Computed values

HSE gives interstitial N in monoclinic HfO2 (space group P21/c, no. 14) (energetically preferred configuration in each charge state) (remark: not checked against measurements) a (2+/+) level relative to the valence band maximum of 2.01 eV, a rate of change with pressure of ET − EV for the (+2/+1) level of -16 meV/GPa and a pressure coefficient of EC − ε(+2/+1) of 16 meV/GPa.